Calculations on the intermediate in the aqueous cleavage of the Si-Si bond of SiH-Si across the dimer of a nine-atom cage cut from Si(100) and capped with H (a cluster model of silicon) by water (3 further explicit waters, in pure water, direct path with no adduct; at this point: with the bond broken and a new group on the center) with B3LYP-D4/C-PCM yield a r(Si–Si_leaving) of 4.004 Å, an interatomic distance between Si and O in the new bond of 1.688 Å and an angle of the new bond relative to the bond to the leaving group of 50 degrees.
Calculations on an O atom (bonded to 1 Ga and 2 Zn; 1.67 Å from the defect) at interstitial H (charge -1; as a hydroxyl; nearest metals Zn at 2.4 Å, In at 2.6 Å, Zn at 2.6 Å, In at 2.7 Å and Zn at 2.9 Å) in non-crystalline In–Ga–Zn oxide with [In]:[Ga]:[Zn] = 5:1:3 with LAK on r2SCAN geometries (remark: such values missed their lab check; a learned potential made the glass; it may ionize in a larger cell; metals trap two of the electrons, and in HSE06 such forms are almost never as stable as charge +1; includes a lasting rearrangement of the glass) yield a ¹⁷O quadrupole coupling constant (C_Q) of 3.67 MHz.